Calculated properties

Q: What does LAK on r2SCAN geometries give for the metal atom (of those within 4 Å) whose 1s level changes most at an O vacancy (charge +2) in a-InGaZnO4 at a low density of 4.75 g/cm³ (remark: such values missed their lab check, which had only other elements; a learned potential made the glass; some sites aren't minima in HSE06; some sites include a lasting rearrangement of the glass)?
A: The size of the quadrupole coupling C_Q of ¹¹⁵In (mean over 13 sites where that is In) is 331 MHz, the size of the quadrupole coupling C_Q of ¹¹⁵In (lowest of 13 sites where that is In) is 171 MHz, the size of the quadrupole coupling C_Q of ¹¹⁵In (highest of 13 sites where that is In) is 594 MHz, the scatter (1σ) of the size of the quadrupole coupling C_Q of ¹¹⁵In (over 13 sites where that is In) is 117 MHz, the size of the quadrupole coupling C_Q of ¹¹⁵In (mean over the 10 sites where it's bonded to 4 O) is 369 MHz and the size of the quadrupole coupling C_Q of ¹¹⁵In (mean over the 3 sites where it's bonded to 5 O) is 205 MHz.